First-principles data

Calculations on AgPd2F5 (space group C2/m) with hybrid DFT (HSE06) yield a calculated smallest valence-to-conduction band separation at the same k-point of 2.42 eV and a calculated electronic band gap Eg with SOC included of 2.41 eV.
With hybrid DFT (HSE06), we obtain for Bi4Pb7Se13 (space group C2/m) a calculated smallest valence-to-conduction band separation at the same k-point of 1.04 eV and a calculated electronic band gap Eg with SOC included of 0.41 eV. Experiment gives Bi4Pb7Se13 (C2/m) a band gap of 0.29 eV (monoclinic).
Calculations on AlYCaO4 (space group I4mm) with hybrid DFT (HSE06) yield a calculated smallest valence-to-conduction band separation at the same k-point of 5.75 eV.
Calculations on MnNa2O2 (space group C2/c) with hybrid DFT (HSE06) yield a calculated smallest valence-to-conduction band separation at the same k-point of 2.26 eV.
Calculations on Mn5Li2Si5O16 (space group P1) with r2SCAN+U yield a calculated smallest valence-to-conduction band separation at the same k-point of 3.02 eV.
Calculations on Gd11BiAl20O48 (space group F222) with hybrid DFT (HSE06) yield a calculated smallest valence-to-conduction band separation at the same k-point of 5.21 eV and a calculated electronic band gap Eg with SOC included of 4.95 eV.
With hybrid DFT (HSE06), we obtain for ZrSi2O6 (space group C2/c) a calculated smallest valence-to-conduction band separation at the same k-point of 6.96 eV, a calculated electronic band gap Eg with SOC included of 6.87 eV, a crystal density of 3.49 g/cm3 and an energy above the lowest-energy combination of other phases of 48 meV/atom.
Calculations on CuBaAs2O7 (space group P2_1/c) with DFT (r2SCAN) yield a calculated smallest valence-to-conduction band separation at the same k-point of 1.94 eV.
Calculations on PbTb2Te4 (space group Pnma) with hybrid DFT (HSE06) (remark: 4f levels left out) yield a calculated smallest valence-to-conduction band separation at the same k-point of 1.67 eV and a calculated electronic band gap Eg with SOC included of 1.20 eV. As measured, PbTb2Te4 (phase not stated) has a band gap of 0.49 eV.
With hybrid DFT (HSE06), we obtain for SbPO5H (space group P-1) a calculated smallest valence-to-conduction band separation at the same k-point of 3.51 eV.
With hybrid DFT (HSE06), we obtain for Bi4GeS7 (space group C2/m) a calculated smallest valence-to-conduction band separation at the same k-point of 1.43 eV.
With hybrid DFT (HSE06), we obtain for TiCaF5 (space group C2/c) a calculated smallest valence-to-conduction band separation at the same k-point of 3.33 eV.